hydroxylated anatase TiO2(001), with 4.7 terminal OH per nm², surface Ti atom (bonded to 6 O; 1.5 Å below the adsorbate-free surface's top heavy atom; Ti-O 1.83 to 2.18 Å) beside intact adsorbed ZrCl4, coverage 0.78 per nm² by r2SCAN ΔSCF on r2SCAN+rVV10 geometries (remark: its lab check passed, but had no case like this; the real surface's full reconstruction is left out; less sure for a transition metal in a compound) => initial-state part of the Ti 2p3/2 shift (relative to the substrate's own line) -0.01 eV
a single C adatom on Zr(0001) by DFT (PBEsol) (remark: the same calculation in r2SCAN+rVV10 missed its lab check on barriers; the adatom is metastable, as it's lower once it enters or rearranges the surface; it may sink or react before it hops) => hopping diffusion barrier in the easiest direction 0.756 eV
AlN (aluminum nitride) (space group P63mc, #186), brittle cleavage along a (10-10) sheet of Zn solutes occupying Al lattice sites, WZ phase, Zn coverage of the plane 1.62 nm⁻² = 1 per 4 primitive surface cells, cell charge q = 0, interlayer distance at the cut 1.79 Å, both surfaces Al–N terminated by PBEsol on rescaled r2SCAN geometries (remark: not checked against measurements; may depend on the slab's thickness) => change in the relaxed work of separation per Zn atom (its segregation energy from the crystal to the new surface, negative if it embrittles) -1.45 eV, relative change in the relaxed work of separation (from the pure crystal's) -8.0 %, relaxed work of separation (both faces together) 4.32 J/m²
4H-CSi, Si-site Re, 4H polytype, charge +2, spin 1/2, on the quasi-cubic site of Si, about C1 symmetry, nucleus: Re with 4 C at 1.94 to 1.95 Å, part of the defect and with the most spin by DD-PBE0 on HSE06 geometries (remark: transition-metal guests' couplings missed their lab check; the orbital term is left out, and may be large) => axial ¹⁸⁷Re hyperfine coupling b (A∥ = a + 2b) -161 MHz
ZnInGaO4 (zinc indium gallium oxide) (space group R3m, #160), In-site Na, ordered supercell, charge state 0, isotropic average by HSE06 (partly with r2SCAN force constants) + T-matrix and Boltzmann transport (remark: the same calculation in r2SCAN missed its lab check; the real, disordered material conducts heat much less well) => lattice thermal conductivity at 300 K (1e17 defects/cm³) 24.6 W/(m K), lattice thermal conductivity at 300 K (1e18 defects/cm³) 24.5 W/(m K), lattice thermal conductivity at 300 K (1e19 defects/cm³) 23.1 W/(m K), lattice thermal conductivity at 300 K (1e20 defects/cm³) 16.8 W/(m K), lattice thermal conductivity at 300 K (1e21 defects/cm³) 7.85 W/(m K)
HfZrO4 (space group Pc), N on O's site, on the O site with 2 Hf + 1 Zr neighbours at a mean 2.11 Å, net spin 1 μB at charge 0 and 0 μB at charge -1, in a metastable form at charge -1 by HISS (remark: one charge is never the lowest (negative U); such values missed their lab check) => emission width at 0 K (electron capture at charge 0) 0.55 eV
F-43m phase of ZnTe with Al-for-Zn substitution at 6.25% of the Zn positions (doping level 1.1×10²¹ cm⁻³), without spin-orbit coupling, r2SCAN+rVV10 cell size and shape kept as before doping, periodically spaced neutral dopants by TASK on r2SCAN geometries (remark: the same calculation in HSE06 missed its lab check) => calculated change in the band gap (undoped host with as many electrons in jellium) -0.040 eV
a-Ta2O5 with OH coverage of 4.7 nm⁻², surface Ta atom (bonded to 5 O, and to O of the adsorbate; 1.9 Å below the adsorbate-free surface's top heavy atom) beside reacted acetic acid (split into C2H3O2 (on Ta) and H (on O)), at a coverage of 0.79/nm² by PBEsol ΔSCF on r2SCAN+rVV10 geometries (remark: its lab check passed, but had no case like this; one small patch, and a learned potential made the glass; the surface is metastable, as it has a lower form; other products may be lower; less sure for a transition metal in a compound) => core-level Ta 4f7/2 binding-energy shift (relative to the substrate's own line) 0.09 eV
ScAl intermetallic (space group Pm-3m, #221), S interstitial, lowest-energy site, S coordinated by 2 Al and 4 Sc, relative to gas-phase S2 by r2SCAN+rVV10 on rescaled r2SCAN geometries (remark: not checked against measurements) => solution energy (without zero-point energy) -1.22 eV, solution energy (with zero-point energy from r2SCAN) -1.18 eV
gallium zinc oxide (amorphous, 2 Ga per 1 Zn), H atom (of a hydroxyl; nearest O at 1.053 and 1.44 Å; its O has Ga at 1.85 Å (which has 4 O), Ga at 1.87 Å (4 O)) at interstitial H (charge +1; as a hydroxyl; nearest metals Ga at 2.2 Å, Ga at 2.4 Å, Ga at 2.6 Å, Ga at 3.1 Å and Zn at 3.3 Å) by r2SCAN meta-GGA (remark: such values missed their lab check, which had only other elements; a learned potential made the glass) => quadrupole coupling C_Q of ²H 0.106 MHz, field-gradient asymmetry η 0.19
OH-terminated α-cristobalite SiO2(101) with 4.9 single Si-OH groups per nm², band of the Si-O stretch of OH bonded to Si (mixed with the bend of OH bonded to Si; motion of the slab's own bonds; the higher in wavenumber of 2 such; 5 modes per cell) at the reacting site after the step O-MoOCl3* + H → O-MoOCl2* + HCl (earlier: MoOCl4 binds at O-H and loses Cl as HCl), in-plane cell area of 1.6 nm² by r2SCAN+rVV10 (remark: such values missed their lab check in r2SCAN+rVV10; the product may have lower forms) => harmonic wavenumber of the band's lowest mode 952 cm-1, harmonic wavenumber of the band's highest mode 976 cm-1
N2O adsorbed on the (111) face of rhodium with an existing adlayer of 1.9 EtCp/nm², in-plane cell area 1.57 nm² by r2SCAN+rVV10//rev-vdW-DF2 (remark: the same calculation in rev-vdW-DF2 missed its lab check on clean surfaces; the slab's lower magnetic state isn't used) => adsorption energy (negative if bound) -1.06 eV
pristine Ru(0001), C atom (bonded to 2 H, N and C; C-N 1.47 Å, C-C 1.53 Å; one of 3 alike) of intact adsorbed Zr(NEtMe)4, at a coverage of 0.63/nm² by PBEsol ΔSCF on r2SCAN+rVV10 geometries (remark: its lab check passed, but had no case like this) => core-level C 1s binding energy (from the Fermi level, calibrated to one measured line) 285.33 eV
gaseous W(CO)4(NCMe), name: (acetonitrile)tetracarbonyltungsten by r2SCAN-D4//ωB97X-D3(BJ) (remark: not checked against measurements; the ion may have a lower form) => adiabatic electron affinity 1.74 eV
adsorbate-free Si(001)-(2×1), reaction PH2C(CH3)3(g) → PHC(CH3)3* + H* (dissociative adsorption) at neighbouring atoms of two dimers in one row (bare Si and bare Si), A = 2.36 nm² per surface cell by transition-state theory on HSE06-D3(BJ)//r2SCAN+rVV10 (remark: r2SCAN+rVV10 missed its lab check on barriers; the path was followed in a higher electronic state) => log10 of the rate constant of crossing the barrier in s⁻¹ (from the adsorbed state, 400 °C) 7.7, log10 of the rate constant of crossing the barrier in s⁻¹ (from the adsorbed state, 600 °C) 9.0, log10 of the rate constant of crossing the barrier in s⁻¹ (from the adsorbed state, 800 °C) 9.7, log10 of the rate constant of crossing the barrier in s⁻¹ (from the adsorbed state, 1000 °C) 10.3
h-BN (space group P63/mmc), Be on B's site next to a vacancy of N, at the measured lattice, charge +1, spin 1/2, about Cs symmetry, nucleus: B with 3 N at 1.43 to 1.48 Å, 2.38 Å from the atom with the most spin, mean of 2 alike by HSE06 hybrid DFT (remark: this charge is never the stable one; in a test radical the isotropic part was over 25% off the all-electron value) => isotropic ¹¹B hyperfine coupling a 10.6 MHz, axial ¹¹B hyperfine coupling b (A∥ = a + 2b) 1.43 MHz